Within rev-vdW-DF2, CH3CCHC(CH2)O(ads) on the mixed Sc–Si termination of ScSi(010) (unit cell edges c < a < b) is found to have a d(C_ads–Sc_surf), shortest of 2.38 Å, a d(O_ads–Sc_surf), shortest of 2.00 Å, a longest intra-adsorbate C-C bond length of 1.52 Å and a C–O bond length in the adsorbate of 1.32 Å. CH3N adsorbed on Al/Sc-terminated Al3Sc(111) was studied in rev-vdW-DF2, where its d(C_ads–Sc_surf), shortest equals 2.63 Å, its d(H_ads–Sc_surf), shortest equals 2.26 Å, its d(N_ads–Al_surf), shortest equals 1.91 Å, its d(N_ads–Sc_surf), shortest equals 2.13 Å, its longest C–H bond in the adsorbed species equals 1.14 Å and its C–N bond length in the adsorbate equals 1.46 Å.